Computed values

At the PBE+D3(BJ) level, NbPt2Se6 (space group C2/m) (at the lattice parameters of NbPt2S6) shows a DOS near EF (about ±0.2 eV) of 0.454 states/eV per atom. At the DFT (PBEsol) level, TiSi (titanium monosilicide) (space group Cmmm) ([100] axis strained uniaxially by +1%) shows a DOS near EF (about ±0.2 eV) of 0.533 states/eV per atom, a strain energy per atom of 0.417 meV atom⁻¹ and a uniaxial stress (+ tensile, − compressive) of 1.185 GPa. At the revPBE level, Ca2CdGe (space group Fmmm) ([001] axis strained uniaxially by -1%) shows a DOS near EF (about ±0.2 eV) of 0.335 states/eV per atom, a strain energy per atom of 0.509 meV atom⁻¹ and a uniaxial stress (+ tensile, − compressive) of -0.545 GPa. According to DFT (PBE), SiC (silicon carbide) (space group Fm-3m) (at the lattice parameters of GeC) has a DOS near EF (about ±0.2 eV) of 0.342 states/eV per atom, an average Fermi velocity of 6.223 10⁵ m/s, a C11 of 40.56 GPa, a C12 of 77.14 GPa and a C44 of 153.7 GPa. According to DFT-LDA, BaCu3O4 (space group Cmmm) (under biaxial strain of +1% in the (001) plane) has a DOS near EF (about ±0.2 eV) of 0.386 states/eV per atom, a strain energy per atom of 3.204 meV atom⁻¹ and an average in-plane normal stress (+ tensile, − compressive) of 3.697 GPa. At the PBE+SOC level, ZrSnSe4 (space group P-4m2) shows a DOS near EF (about ±0.2 eV) of 0.202 states/eV per atom. At the DFT (PBEsol) level, FeCSe3 (space group R-3c) shows a DOS near EF (about ±0.2 eV) of 0.485 states/eV per atom, a degree of spin polarisation around EF of 6.73 % and a largest local spin magnetic moment μ_spin of 1.381 Bohr magnetons. According to DFT (PBE), MnS (space group P63/mmc) (-1.6% uniaxial strain along [11-20]) (remark: doubtful) has a DOS near EF (about ±0.2 eV) of 0.101 states/eV per atom. According to DFT (PBE), TiNbCl6 (space group Fm-3m) has a DOS near EF (about ±0.2 eV) of 0.677 states/eV per atom. According to r2SCAN+rVV10, Hg2PF (space group R3m) (at 6 gigapascals) has a DOS near EF (about ±0.2 eV) of 0.124 states/eV per atom. According to DFT (PBEsol), FeCoB2 (space group I-4m2) has a DOS near EF (about ±0.2 eV) of 0.563 states/eV per atom, a degree of spin polarisation around EF of -43.19 % and a largest local spin magnetic moment μ_spin of 1.467 Bohr magnetons. According to DFT (PBE), Mg2CdPI2Cl (space group P4/mmm) ([001] axis strained uniaxially by -1%) has a DOS near EF (about ±0.2 eV) of 0.098 states/eV per atom, a strain energy per atom of 0.664 meV atom⁻¹ and a uniaxial stress (+ tensile, − compressive) of -0.705 GPa. At the DFT (PBEsol) level, L12 Ni3Fe (space group Pm-3m) shows a DOS near EF (about ±0.2 eV) of 0.755 states/eV per atom, an average Fermi velocity of 2.957 10⁵ m/s, a degree of spin polarisation around EF of -57.85 % and a largest local spin magnetic moment μ_spin of 2.917 Bohr magnetons. In experiments on Ni3Fe (Pm-3m), the ordered moment is 3.1 μB (single crystal, for Fe, 300 K, atomically ordered, neutron scattering). According to rev-vdW-DF2, ZrTi2Si2Ge (space group Cmmm) (+1.5% uniaxial strain along [100]) has a DOS near EF (about ±0.2 eV) of 0.562 states/eV per atom, a strain energy per atom of 1.667 meV atom⁻¹ and a uniaxial stress (+ tensile, − compressive) of 2.202 GPa. At the DFT (PBE) level, Ti3VSi3Ge (space group Pm) (+2% biaxial strain in the (010) plane) shows a DOS near EF (about ±0.2 eV) of 0.631 states/eV per atom. At the optB88-vdW level, FeVS2Se2 (space group P-6m2) shows a DOS near EF (about ±0.2 eV) of 0.537 states/eV per atom, a degree of spin polarisation around EF of -31.65 % and a largest local spin magnetic moment μ_spin of 1.249 Bohr magnetons.